Calculations on a Si dangling bond (backed by three Si, a centre of the Pb family) with added NH2 near the interface of SiO2 on Si(001) (model 3) (0.9 Å into the Si from interface 1) with DFT (r2SCAN) (remark: one site in one model; shallow levels aren't counted; a lower structure may be missing) yield a stable charge across the gap of Si of 0.00 e.
With HISS, we obtain for an O vacancy with added 2 H near the interface of Si4O5N2 on Si(001) (0.3 Å into the amorphous Si4O5N2 from interface 1) (remark: one site in one model; shallow levels aren't counted) a stable charge across the gap of Si of 0.00 e.
With HISS, we obtain for a Si dangling bond (backed by two Si and one O) with added H near the interface of HfO2 on Si(001) (0.5 Å into the Si from interface 1, the upper (001) face of Si against HfO2) (remark: one site in one model; shallow levels aren't counted; a lower structure may be missing) a stable charge across the gap of Si of 0.00 e.
Calculations on a Si dangling bond (backed by two Si and one O) with B in place of the Si near the interface of La-doped HfO2/SiO2 on Si(001) (0.4 Å inside the Si from interface 4, where its bottom (001) surface meets SiO₂) with HISS (remark: one site in one model; shallow levels aren't counted) yield a stable charge across the gap of Si of 0.00 e.